Relaxed structures from a DFT study of the reaction As-As + HF → As-F + H-As of one molecule with one As-As bond in amorphous As2Se3

They can include metastable forms, forms that only their symmetry keeps from distorting, and reference structures, such as a clean host or a free molecule. Many lattices were held, and may come from another functional. Learned potentials proposed many of the starting structures, and made any amorphous part.

A cell of the film after the reaction (42 As, 1 F, 1 H and 63 Se atoms), relaxed in r2SCAN+rVV10:
107
Lattice="14.5359 -0.3876 0.4641 -0.3827 14.5631 0.4318 0.491 0.4593 14.5734" pbc="T T T"
Se 1.286 1.882 0.49
As 1.325 10.357 0.586
As 2.193 14.4 0.756
As 7.299 1.104 1.195
Se 1.429 8.028 1.302
As 6.591 12.052 1.306
Se 8.919 12.812 1.254
Se 11.414 6.732 1.718
As 5.926 8.612 1.824
Se 5.873 2.877 2.008
As 13.008 4.955 2.217
Se 7.788 7.121 2.295
As 12.786 8.664 2.345
As 9.307 3.723 2.351
Se 2.744 11.217 2.385
Se 1.889 5.006 2.52
Se 10.899 10.211 2.529
As 2.119 2.557 2.623
As 4.25 5.538 2.648
Se 5.782 13.823 2.724
As 12.64 11.918 2.926
Se 8.771 1.462 3.064
Se 11.558 3.238 3.114
Se 6.518 10.529 3.189
Se 4.277 7.849 3.419
Se 11.541 13.867 3.733
Se 14.591 1.91 4.29
As 1.244 11.142 4.261
As 7.065 6.486 4.511
Se 13.391 8.389 4.654
Se 1.531 13.451 4.935
Se 8.907 5.039 5.044
As 11.36 7.232 5.291
As 1.093 3.728 5.486
Se 8.005 8.476 5.53
Se 12.393 5.101 5.849
Se 2.719 10.088 5.883
Se 9.254 11.455 5.907
Se 2.774 2.076 6.126
As 12.126 13.984 6.088
Se 10.238 0.079 6.271
Se 1.105 6.891 6.323
As 11.6 11.598 6.54
As 4.825 12.509 6.503
Se 4.467 5.859 6.806
Se 6.702 14.053 6.76
Se 10.187 2.322 6.914
Se 8.372 5.303 7.324
As 1.178 13.248 7.299
Se 11.068 8.067 7.54
As 8.666 7.716 7.705
Se 6.075 10.804 7.689
As 1.566 10.847 7.83
As 8.014 12.314 7.796
Se 14.211 3.105 7.85
As 13.648 5.472 7.857
Se 5.346 2.034 8.019
Se 13.963 9.285 8.004
As 2.53 6.405 8.159
Se 3.397 13.377 8.284
As 3.099 2.893 8.368
As 5.69 7.097 8.474
Se 3.688 8.489 8.828
Se 11.599 12.208 8.836
As 10.287 2.145 9.337
Se 1.61 1.206 9.455
Se 11.324 4.337 9.529
As 12.664 10.216 9.776
Se 8.339 3.397 10.001
Se 5.424 5.31 10.07
As 6.33 2.001 10.194
Se 8.841 10.429 10.436
Se 7.068 14.44 10.473
Se 0.325 4.838 10.615
Se 14.448 11.409 10.946
As 6.581 11.229 10.951
As 1.841 9.18 11.077
Se 8.776 6.617 11.277
As 0.951 2.619 11.361
As 3.876 0.906 11.623
Se 3.243 3.28 11.726
As 12.493 4.472 11.697
Se 3.207 11.178 11.712
Se 6.021 9.03 11.835
Se 13.025 12.934 12.026
As 6.555 6.105 12.055
H 8.669 1.506 12.163
As 8.417 8.845 12.219
Se 9.998 13.753 12.225
Se 12.139 2.202 12.339
Se 2.945 7.425 12.252
F 6.958 11.864 12.608
As 7.832 14.611 12.786
Se 6.923 3.903 12.947
Se 1.605 14.412 13.211
Se 14.614 8.848 13.264
Se 5.149 0.805 13.727
As 1.144 7.375 13.885
Se 3.864 10.682 13.881
As 9.906 11.985 13.855
As 12.429 11.67 14.031
Se 10.096 3.93 14.542
As 5.109 3.948 14.555
Se 13.778 4.293 14.644
As 12.073 2.577 14.784
Se 5.095 6.405 14.887
Se 13.159 13.512 15.367

A cell of the film after the gas was taken out (42 As and 63 Se atoms), relaxed in r2SCAN+rVV10:
105
Lattice="14.5359 -0.3876 0.4641 -0.3827 14.5631 0.4318 0.491 0.4593 14.5734" pbc="T T T"
As 11.501 2.194 0.445
Se 4.619 5.993 0.352
As 1.532 10.438 0.418
Se 1.324 1.733 0.611
As 2.337 14.317 0.79
Se 1.514 8.11 1.111
As 7.29 1.176 1.164
As 6.532 12.103 1.443
Se 8.8 12.977 1.368
Se 11.398 6.811 1.577
Se 5.896 2.952 2.026
As 5.926 8.65 2.016
As 12.947 5.077 2.294
As 12.749 8.726 2.281
Se 2.973 11.163 2.259
As 9.218 3.812 2.47
Se 1.901 4.959 2.475
Se 7.715 7.096 2.54
Se 10.873 10.276 2.479
Se 5.561 13.984 2.612
As 2.143 2.504 2.72
As 4.237 5.559 2.692
As 12.646 11.972 2.724
Se 8.785 1.494 3.039
Se 11.48 3.442 3.309
Se 6.556 10.586 3.353
Se 4.176 7.858 3.497
Se 11.655 13.913 3.682
Se 0.102 2.304 3.971
As 1.304 11.042 3.99
Se 1.105 13.41 4.529
Se 13.371 8.326 4.573
As 7.005 6.522 4.785
As 11.376 7.176 5.32
As 1.078 3.983 5.446
Se 8.785 5.007 5.388
Se 9.255 11.562 5.632
Se 8.03 8.518 5.698
Se 2.742 10.277 5.79
Se 3.045 2.63 6.038
Se 12.48 5.116 5.999
As 4.837 12.684 6.02
Se 10.323 0.23 6.065
As 12.181 13.92 6.051
Se 6.739 14.194 6.079
Se 1.143 7.033 6.432
As 11.513 11.548 6.462
As 1.164 13.512 6.916
Se 10.555 2.352 7.009
Se 4.529 6.005 6.953
As 7.965 12.598 7.41
Se 11.164 8.104 7.542
Se 5.989 11.135 7.497
Se 3.433 13.883 7.621
Se 8.342 5.432 7.653
As 1.602 11.208 7.669
Se 14.032 9.666 7.781
As 8.772 7.845 7.87
Se 14.433 3.271 7.974
As 13.725 5.592 7.992
Se 5.491 2.348 8.122
As 2.571 6.57 8.273
As 3.173 3.09 8.4
As 5.731 7.319 8.596
Se 3.685 8.694 8.826
Se 11.273 12.094 8.787
Se 1.711 1.25 9.245
As 10.514 1.948 9.398
Se 11.346 4.186 9.724
As 12.765 10.353 9.685
Se 6.505 14.092 9.796
Se 5.493 5.479 10.128
As 7.838 10.887 10.14
As 6.366 1.697 10.263
Se 8.465 2.95 10.259
Se 0.341 4.73 10.765
Se 14.347 11.84 10.844
As 1.798 9.436 10.931
As 1.001 2.449 11.266
Se 9.843 10.086 11.251
Se 6.418 9.341 11.401
Se 8.868 6.56 11.451
Se 3.24 11.356 11.523
As 3.903 0.785 11.633
As 7.123 12.786 11.711
Se 3.251 3.145 11.76
Se 12.65 13.152 11.801
As 12.53 4.315 11.877
As 6.586 6.155 12.149
Se 2.853 7.623 12.051
Se 9.23 13.821 12.207
Se 12.187 2.081 12.637
As 8.427 8.643 12.602
Se 6.79 3.897 12.917
Se 14.587 9.128 13.17
Se 1.653 14.315 13.302
Se 4.021 10.764 13.618
Se 5.242 0.762 13.673
As 1.056 7.579 13.703
As 12.139 11.869 13.802
As 9.606 12.158 13.902
As 5.061 4.013 14.615
Se 10.108 4.132 14.673
Se 13.805 4.243 14.848
Se 12.967 13.627 15.201

A cell of the film with the gas or its products, at a minimum along the reaction's path (42 As, 1 F, 1 H and 63 Se atoms), relaxed in r2SCAN+rVV10:
107
Lattice="14.4986 0.0658 0.3982 0.066 14.5726 -0.5141 0.3982 -0.5143 14.3585" pbc="T T T"
Se 4.496 5.473 0.077
As 11.761 3.446 0.404
Se 8.468 13.679 0.498
As 0.93 13.904 0.484
Se 7.75 3.296 0.646
Se 12.326 7.038 0.873
Se 3.212 14.139 1.226
Se 2.698 3.267 1.334
As 14.437 5.961 1.282
Se 0.372 11.655 1.296
As 8.857 8.651 1.385
Se 10.981 1.552 1.664
Se 13.731 3.662 1.772
Se 4.008 10.394 1.793
Se 10.129 10.611 1.816
As 4.843 4.148 2.029
As 7.033 12.967 2.283
As 8.939 2.387 2.605
As 3.502 8.115 2.551
Se 1.131 8.595 2.648
Se 6.887 8.519 2.907
As 9.809 4.716 2.961
Se 5.889 0.508 3.168
Se 0.13 6.538 3.205
Se 11.66 13.241 3.153
As 1.938 3.692 3.627
As 5.466 10.52 3.688
Se 10.282 7.922 3.82
As 13.927 12.574 3.755
As 2.177 -0.113 3.898
Se 7.648 5.264 3.86
Se 3.763 5.254 4
Se 8.344 13.296 4.296
Se 3.718 13.028 4.615
As 8.202 7.508 4.748
Se 3.152 1.9 4.83
Se 4.199 8.81 4.827
Se 13.168 10.555 4.821
Se 13.699 1.58 4.944
Se 11.208 4.445 4.921
As 10.991 11.67 4.899
As 1.897 11.635 5.431
As 11.358 2.107 5.457
As 6.519 0.213 5.608
Se 7.445 2.422 5.663
Se 7.758 10.46 6.385
Se 0.491 4.442 6.508
Se 11.176 13.376 6.642
Se 0.799 13.337 6.796
As 2.817 4.416 7.143
As 6.195 12.081 7.115
As 14.345 2.161 7.188
Se 2.837 6.831 7.262
Se 3.112 10.816 7.34
Se 11.074 6.773 7.46
Se 8.031 5.032 7.742
Se 14.268 8.574 7.693
Se 12.033 2.57 7.765
Se 7.666 13.969 7.765
Se 10.95 10.042 7.886
As 8.11 2.629 7.975
Se 3.834 0.091 8.21
As 7.982 9.094 8.424
As 12.221 12.068 8.361
As 2.43 12.872 8.522
As 0.874 6.862 8.647
As 12.215 8.298 8.953
Se 5.616 9.021 9.039
As 9.994 5.376 9.096
Se 6.036 2.618 9.192
As 5.959 11.335 9.539
Se 2.773 4.044 9.567
As 5.767 0.269 9.686
Se 8.288 10.925 9.942
As 0.686 3.09 10.141
Se 11.133 13.161 10.213
H 2.86 9.983 10.429
Se 1.661 8.276 10.475
F 3.334 10.823 10.502
Se 14.125 10.977 10.604
Se 9.075 7.031 10.654
Se 1.403 0.847 10.791
Se 4.897 5.995 10.908
As 13.288 13.168 11.354
As 3.993 13.545 11.608
Se 8.613 3.746 11.671
Se 11.997 5.15 11.775
As 2.834 6.674 11.933
Se 8.185 0.269 12.185
As 6.03 7.698 12.243
Se 1.052 3.83 12.412
As 9.75 5.688 12.557
Se 11.852 8.805 12.582
Se 1.868 12.754 12.581
Se 4.49 1.182 12.845
As 13.257 6.865 12.908
As 13.838 10.206 12.891
Se 5.794 12.505 12.857
Se 12.878 1.436 12.956
As 0.744 1.49 13.04
As 9.487 2.063 13.145
Se 3.899 8.461 13.162
Se 12.834 12.305 13.572
As 6.486 0.162 13.942
As 9.741 11.017 14.04
Se 6.855 6.264 14.054
Se 7.872 9.516 14.125

A cell of the film with the gas or its products, at a minimum along the reaction's path (42 As, 1 F, 1 H and 63 Se atoms), relaxed in r2SCAN+rVV10:
107
Lattice="14.4986 0.0658 0.3982 0.066 14.5726 -0.5141 0.3982 -0.5143 14.3585" pbc="T T T"
Se 4.467 5.43 0.199
As 11.9 3.504 0.409
Se 7.848 3.377 0.532
Se 8.56 13.637 0.457
As 0.907 13.939 0.537
Se 12.494 7.085 0.865
As 0.075 5.897 0.96
Se 3.196 14.126 1.243
As 8.896 8.603 1.269
Se 0.335 11.67 1.299
Se 2.764 3.267 1.527
Se 11.035 1.587 1.584
Se 13.84 3.67 1.819
Se 3.982 10.282 1.76
Se 10.149 10.547 1.794
As 5.009 4.062 2.067
As 7.08 12.912 2.201
As 8.988 2.44 2.499
As 3.491 8.048 2.64
Se 6.904 8.474 2.785
Se 1.148 8.586 2.814
As 9.836 4.779 2.851
Se 5.918 0.443 3.122
Se 11.593 13.23 3.115
Se 0.178 6.498 3.302
As 5.527 10.455 3.6
As 13.862 12.582 3.741
Se 7.679 5.237 3.811
Se 10.3 7.897 3.781
As 2.187 -0.059 3.922
As 2.217 3.704 3.873
Se 4.135 5.145 4.13
Se 8.306 13.199 4.271
Se 3.605 12.964 4.629
As 8.201 7.506 4.666
Se 11.248 4.507 4.78
Se 4.342 8.772 4.845
Se 13.107 10.538 4.755
Se 3.348 1.797 4.924
As 10.932 11.65 4.863
Se 13.603 1.634 5.092
As 11.204 2.15 5.241
As 6.522 0.176 5.548
As 1.703 11.744 5.483
Se 7.583 2.331 5.674
Se 7.684 10.413 6.363
Se 11.165 13.365 6.584
Se 2.44 6.817 6.84
As 2.023 4.467 6.878
As 6.088 12.029 7.039
Se 0.76 13.443 6.973
Se 2.958 10.765 7.3
As 13.821 2.215 7.416
Se 14.129 4.623 7.358
Se 10.977 6.832 7.354
Se 14.089 8.819 7.644
Se 11.434 2.408 7.681
Se 8.049 4.942 7.742
Se 7.622 13.821 7.788
Se 10.759 10.097 7.948
As 8.093 2.54 8.031
Se 3.835 -0.033 8.257
As 12.161 12.041 8.32
As 7.817 9.014 8.39
As 0.843 7.23 8.598
As 2.422 12.796 8.615
Se 5.418 8.836 8.808
As 12.082 8.334 8.905
As 10.038 5.383 9.028
Se 5.969 2.522 9.154
Se 2.71 4.059 9.195
As 5.616 11.151 9.379
As 5.776 0.181 9.714
Se 2.142 8.671 10.024
Se 7.909 10.792 10.004
As 0.756 3.168 10.21
Se 11.152 13.222 10.167
Se 14.171 11.064 10.548
Se 9.146 7.068 10.587
Se 1.585 0.947 10.819
Se 4.799 5.868 10.909
As 13.32 13.243 11.281
As 2.617 6.743 11.442
Se 8.744 3.808 11.59
Se 12.128 5.23 11.743
F 3.876 10.637 11.707
As 4.057 13.638 11.662
Se 8.276 0.322 12.138
As 5.764 7.606 12.297
H 3.691 9.895 12.303
Se 1.297 3.932 12.436
As 9.867 5.757 12.485
Se 11.997 8.855 12.579
Se 1.861 12.941 12.601
As 13.964 10.301 12.839
Se 5.897 12.582 12.819
Se 4.6 1.26 12.919
As 13.408 6.923 12.895
Se 13.079 1.534 12.966
As 0.946 1.583 13.075
As 9.605 2.114 13.062
Se 3.544 8.047 13.299
Se 12.917 12.376 13.518
As 6.618 0.216 13.933
Se 8.051 9.411 13.898
Se 6.792 6.235 13.989
As 9.87 10.987 13.999

A cell of the film with the gas or its products, at a minimum along the reaction's path (42 As, 1 F, 1 H and 63 Se atoms), relaxed in r2SCAN+rVV10:
107
Lattice="14.4986 0.0658 0.3982 0.066 14.5726 -0.5141 0.3982 -0.5143 14.3585" pbc="T T T"
As 11.836 3.492 0.411
Se 4.377 5.327 0.354
Se 8.56 13.582 0.535
As 0.98 13.827 0.467
Se 7.705 3.274 0.584
Se 12.452 7.075 0.906
Se 0.358 11.59 1.292
Se 3.231 14.055 1.28
As 14.525 5.935 1.397
As 8.89 8.557 1.354
Se 10.966 1.577 1.592
Se 2.623 3.216 1.654
Se 13.762 3.647 1.846
Se 3.953 10.251 1.845
Se 10.161 10.504 1.804
As 4.885 3.957 2.214
As 7.073 12.892 2.298
As 8.93 2.414 2.541
As 3.504 7.987 2.683
As 9.752 4.773 2.86
Se 1.159 8.528 2.857
Se 6.893 8.506 2.856
Se 11.611 13.187 3.086
Se 5.896 0.421 3.185
Se 0.133 6.466 3.341
As 5.464 10.449 3.703
As 13.874 12.526 3.719
Se 7.602 5.25 3.834
Se 10.261 7.875 3.818
As 2.114 -0.081 3.902
As 2.096 3.684 4.003
Se 4.026 5.122 4.238
Se 8.344 13.251 4.326
As 8.158 7.496 4.72
Se 13.093 10.481 4.726
Se 3.486 12.946 4.654
Se 11.176 4.521 4.781
Se 4.332 8.703 4.904
As 10.946 11.639 4.861
Se 3.24 1.755 4.991
Se 13.567 1.684 5.125
As 11.157 2.161 5.237
As 6.551 0.215 5.611
As 1.645 11.707 5.607
Se 7.557 2.393 5.695
H 5.742 12.552 5.979
Se 7.614 10.478 6.395
Se 11.263 13.373 6.552
Se 2.346 6.8 6.921
As 1.908 4.454 6.981
Se 0.794 13.416 7.134
Se 3.088 10.786 7.311
Se 10.939 6.893 7.395
As 6.087 12.027 7.376
As 13.721 2.175 7.474
Se 14.017 4.588 7.531
Se 11.331 2.396 7.681
Se 14.058 8.849 7.741
Se 8.007 5.008 7.771
Se 7.658 13.893 7.788
As 8.058 2.61 8.056
Se 10.7 10.19 8.074
Se 3.882 -0.045 8.323
As 12.245 12.054 8.299
As 7.758 9.045 8.368
As 0.802 7.258 8.715
As 2.52 12.747 8.696
Se 5.413 8.562 8.806
As 10.007 5.415 9.048
As 12.016 8.382 8.976
Se 5.942 2.553 9.189
Se 2.655 4.055 9.275
As 5.826 0.214 9.767
F 4.542 11.406 10.02
Se 11.37 13.465 10.046
Se 7.76 10.692 10.141
Se 2.168 8.621 10.182
As 0.733 3.101 10.284
Se 9.132 7.075 10.632
Se 14.159 11.046 10.572
As 5.525 10.016 10.701
Se 1.603 0.899 10.896
Se 4.663 5.703 11.176
As 13.433 13.256 11.333
Se 8.706 3.797 11.621
As 2.539 6.727 11.685
As 4.149 13.687 11.709
Se 12.094 5.213 11.781
Se 8.327 0.279 12.189
Se 1.271 3.86 12.519
As 9.834 5.748 12.514
As 5.714 7.429 12.499
Se 11.955 8.836 12.601
Se 2.029 12.721 12.578
As 13.365 6.91 12.935
As 13.922 10.288 12.865
Se 5.904 12.488 12.879
Se 13.025 1.516 12.972
Se 4.672 1.248 13.128
As 0.888 1.53 13.133
As 9.557 2.13 13.126
Se 3.543 8.107 13.407
Se 12.866 12.358 13.524
As 6.711 0.113 14.024
Se 8.014 9.356 13.954
As 9.823 10.927 14.023
Se 6.749 6.077 14.19

A cell of the film after the reaction (42 As, 1 F, 1 H and 63 Se atoms), relaxed in r2SCAN+rVV10:
107
Lattice="14.4986 0.0658 0.3982 0.066 14.5726 -0.5141 0.3982 -0.5143 14.3585" pbc="T T T"
As 11.846 3.488 0.426
Se 4.383 5.336 0.37
Se 8.558 13.589 0.526
As 0.957 13.825 0.456
Se 7.711 3.28 0.588
Se 12.461 7.064 0.906
As 8.876 8.565 1.333
Se 0.349 11.583 1.285
Se 3.206 14.063 1.27
As 14.534 5.927 1.403
Se 10.965 1.574 1.601
Se 2.636 3.221 1.654
Se 3.965 10.244 1.839
Se 10.154 10.504 1.802
Se 13.773 3.64 1.86
As 4.898 3.956 2.221
As 7.085 12.89 2.298
As 8.926 2.408 2.547
As 3.504 7.99 2.69
As 9.756 4.761 2.874
Se 1.159 8.532 2.856
Se 6.893 8.5 2.858
Se 11.613 13.191 3.088
Se 5.876 0.404 3.173
Se 0.142 6.467 3.345
As 5.476 10.446 3.699
As 13.873 12.517 3.716
Se 7.609 5.259 3.84
Se 10.279 7.876 3.809
As 2.093 -0.083 3.894
As 2.103 3.681 4.003
Se 4.037 5.11 4.249
Se 8.355 13.288 4.319
Se 3.462 12.937 4.643
As 8.182 7.506 4.719
Se 13.082 10.474 4.722
Se 11.18 4.505 4.796
Se 4.333 8.712 4.909
As 10.942 11.644 4.862
Se 3.232 1.743 4.988
Se 13.558 1.665 5.16
As 11.152 2.148 5.262
As 6.529 0.218 5.599
As 1.629 11.708 5.615
Se 7.498 2.413 5.676
H 5.731 12.561 5.976
Se 7.603 10.489 6.395
Se 11.264 13.371 6.556
Se 2.348 6.797 6.919
As 1.9 4.452 6.979
Se 0.787 13.425 7.139
Se 3.084 10.796 7.315
Se 10.942 6.885 7.388
As 6.078 12.04 7.375
As 13.715 2.187 7.504
Se 14.009 4.601 7.526
Se 11.323 2.386 7.708
Se 14.06 8.846 7.741
Se 8.001 5.019 7.763
Se 7.652 13.906 7.776
As 8.045 2.619 8.026
Se 10.699 10.177 8.059
Se 3.88 -0.032 8.316
As 12.235 12.044 8.304
As 7.756 9.055 8.368
As 0.808 7.256 8.716
As 2.521 12.759 8.696
Se 5.414 8.561 8.807
As 10.003 5.411 9.041
As 12.016 8.375 8.97
Se 5.952 2.567 9.202
Se 2.643 4.057 9.275
As 5.826 0.225 9.759
F 4.519 11.391 10.025
Se 7.754 10.704 10.139
Se 11.338 13.416 10.072
Se 2.179 8.618 10.179
As 0.725 3.101 10.289
Se 9.139 7.076 10.626
Se 14.176 11.048 10.568
As 5.523 10.013 10.703
Se 1.602 0.901 10.897
Se 4.668 5.693 11.171
As 13.424 13.25 11.326
Se 8.718 3.799 11.62
As 2.548 6.724 11.685
As 4.152 13.69 11.707
Se 12.104 5.212 11.777
Se 8.331 0.288 12.19
Se 1.271 3.86 12.522
As 9.847 5.751 12.509
As 5.729 7.416 12.489
Se 11.979 8.834 12.601
Se 2.025 12.73 12.568
As 13.381 6.903 12.936
As 13.947 10.283 12.859
Se 5.909 12.495 12.877
Se 13.028 1.507 12.988
Se 4.672 1.253 13.124
As 0.893 1.529 13.138
As 9.563 2.135 13.132
Se 3.564 8.105 13.401
Se 12.89 12.351 13.526
Se 8.02 9.365 13.94
As 6.713 0.121 14.022
As 9.83 10.938 14.02
Se 6.758 6.072 14.188

A cell of the film after the gas was taken out (42 As and 63 Se atoms), relaxed in r2SCAN+rVV10:
105
Lattice="14.4986 0.0658 0.3982 0.066 14.5726 -0.5141 0.3982 -0.5143 14.3585" pbc="T T T"
Se 4.472 5.544 0.177
As 11.872 3.514 0.406
Se 8.589 13.628 0.526
As 1.013 13.898 0.49
Se 7.777 3.276 0.563
Se 12.5 7.093 0.854
As 0.078 5.899 0.95
As 8.875 8.593 1.319
Se 0.382 11.676 1.325
Se 3.287 14.106 1.255
Se 2.709 3.332 1.532
Se 11.038 1.59 1.596
Se 13.822 3.676 1.803
Se 3.989 10.325 1.844
Se 10.165 10.529 1.789
As 4.949 4.141 2.039
As 7.087 12.89 2.247
As 8.986 2.413 2.527
As 3.527 8.056 2.65
Se 6.904 8.496 2.849
Se 1.176 8.577 2.794
As 9.802 4.771 2.858
Se 11.607 13.22 3.113
Se 5.972 0.445 3.18
Se 0.177 6.504 3.289
As 5.501 10.472 3.694
As 13.887 12.619 3.746
Se 10.286 7.872 3.784
As 2.238 -0.036 3.909
As 2.193 3.723 3.892
Se 7.659 5.218 3.852
Se 4.089 5.195 4.136
Se 8.29 13.115 4.339
As 8.195 7.484 4.705
Se 3.639 13.012 4.672
Se 11.253 4.505 4.76
Se 13.16 10.577 4.79
Se 3.382 1.832 4.904
Se 4.335 8.744 4.888
As 10.96 11.646 4.866
Se 13.633 1.666 5.132
As 11.221 2.149 5.232
As 1.722 11.781 5.479
As 6.549 0.146 5.597
Se 7.667 2.269 5.737
Se 7.641 10.42 6.464
Se 11.157 13.358 6.595
As 1.98 4.475 6.916
Se 2.415 6.818 6.89
Se 0.759 13.476 6.97
As 6.02 12 7.179
Se 2.916 10.77 7.316
Se 14.086 4.639 7.435
Se 10.965 6.846 7.369
As 13.788 2.227 7.466
Se 11.396 2.396 7.679
Se 14.091 8.823 7.727
Se 8.082 4.9 7.765
Se 7.59 13.761 7.905
Se 10.754 10.122 8.033
As 8.101 2.506 8.109
Se 3.819 -0.028 8.299
As 12.216 12.047 8.305
As 7.81 8.977 8.448
As 2.388 12.806 8.633
As 0.873 7.257 8.695
Se 5.41 8.721 8.823
As 10.079 5.351 9.029
As 12.066 8.327 8.95
Se 5.938 2.52 9.154
Se 2.681 4.103 9.233
As 5.537 11.007 9.507
As 5.749 0.193 9.772
Se 2.227 8.712 10.067
Se 7.832 10.697 10.13
Se 11.283 13.375 10.093
As 0.761 3.132 10.219
Se 9.17 7.006 10.613
Se 14.152 11.06 10.562
Se 1.605 0.923 10.86
Se 4.851 5.826 10.952
As 13.388 13.261 11.318
Se 8.783 3.738 11.596
As 2.825 6.947 11.648
As 4.099 13.619 11.648
Se 12.16 5.209 11.741
As 6.099 7.543 12.138
Se 8.297 0.258 12.166
Se 1.328 3.931 12.428
As 9.894 5.688 12.502
Se 11.963 8.841 12.577
Se 1.989 12.749 12.592
Se 5.925 12.488 12.77
As 13.408 6.929 12.882
As 13.921 10.297 12.855
Se 4.625 1.212 12.996
Se 13.068 1.561 12.954
Se 4.035 8.52 13.018
As 0.927 1.615 13.098
As 9.594 2.061 13.112
Se 12.882 12.372 13.53
As 6.647 0.118 13.967
Se 6.892 6.191 14.014
Se 7.965 9.452 14.014
As 9.829 10.969 14.016

A cell of the film with the gas or its products, at a minimum along the reaction's path (42 As, 1 F, 1 H and 63 Se atoms), relaxed in r2SCAN+rVV10:
107
Lattice="14.635 -0.0197 0.0833 -0.0248 14.6683 -0.4297 0.09 -0.4382 14.8518" pbc="T T T"
Se 7.623 5.342 -0.046
As 10.688 9.589 0.097
Se 4.057 5.661 0.541
As 3.497 11.573 0.62
Se 2.905 13.925 0.586
Se 12.048 11.463 0.703
Se 13.84 9.931 0.95
Se 7.528 0.348 1.057
As 7.108 10.476 1.19
As 9.241 13.41 1.224
Se 12.658 6.416 1.716
As 10.331 1.906 1.819
As 10.267 6.617 1.879
Se 12.474 2.97 2.14
Se 5.908 3.09 2.132
Se 0.956 7.66 2.145
Se 0.3 0.924 2.419
Se 10.151 8.986 2.39
As 13.374 8.463 2.823
Se 8.075 12.006 2.803
As 2.115 14.265 2.836
Se 1.095 12.057 2.897
Se 6.754 7.225 3.017
As 7.148 1.341 3.232
Se 10.511 0.002 3.318
Se 5.482 14.324 3.422
Se 2.792 3.053 3.487
As 2.334 8.894 3.732
As 4.883 4.12 4.07
Se 10.1 5.674 4.083
Se 14.376 4.698 4.412
As 12.609 3.071 4.526
As 13.793 0.877 4.621
As 7.681 5.623 4.552
As 7.257 8.949 4.676
Se 12.875 11.967 4.66
Se 3.016 6.937 4.976
As 0.552 11.917 5.219
As 4.202 0.815 5.502
As 1.588 3.718 5.503
Se 0.805 9.512 5.491
Se 5.197 9.915 5.452
Se 9.821 12.337 5.785
Se 5.723 2.721 5.865
Se 11.113 8.953 6.065
Se 0.689 1.606 6.243
Se 7.684 7.26 6.359
Se 4.972 13.661 6.475
Se 8.449 0.802 6.591
As 11.777 11.193 6.649
As 9.651 2.958 6.66
As 3.792 8.417 6.748
H 8.524 11.064 6.659
F 7.92 10.376 7.016
As 11.962 0.432 7.239
As 12.534 5.678 7.276
As 9.77 14.05 7.537
As 12.616 8.088 7.744
Se 5.229 6.905 7.98
Se 0.149 5.448 8.112
Se 8.261 4.229 8.18
Se 11.285 2.473 8.34
Se 3.475 13.439 8.287
As 3.686 4.286 8.445
Se 13.365 14.123 8.46
As 6.757 2.429 8.799
Se 5.563 10.702 8.996
Se 11.263 6.645 9.089
Se 3.225 6.48 9.329
Se 2.132 2.658 9.443
As 7.47 9.269 9.436
As 7.156 13.802 9.411
As 14.527 3.469 9.573
As 9.104 11.137 9.859
As 4.859 0.142 10.138
Se 5.442 4.02 10.082
Se 1.823 9.642 10.224
As 11.742 13.999 10.271
Se 8.057 1.312 10.494
As 12.589 10.502 10.638
As 0.329 7.874 11.04
Se 4.895 11.226 11.181
Se 10.389 9.798 11.35
Se 7.854 6.452 11.379
Se 8.051 12.721 11.359
Se 6.661 8.508 11.548
Se 12.504 1.371 11.726
Se 12.99 12.597 11.757
Se 14.42 4.296 11.872
As 3.425 9.431 11.98
Se 3.908 -0.342 12.273
As 2.02 5.027 12.267
Se 10.735 5.219 12.406
Se 13.481 9.22 12.45
As 3.68 2.045 12.579
As 10.541 1.756 13.088
Se 1.409 7.232 13.088
Se 2.301 11.024 13.435
As 5.689 4.726 13.528
As 8.977 6.524 13.481
Se 5.86 2.342 13.561
Se 11.441 3.767 14.099
Se 8.732 10.232 14.21
Se 2.243 1.967 14.507
Se 5.786 11.292 14.501
As 1.992 4.331 14.715
Se 11.364 0.276 14.792
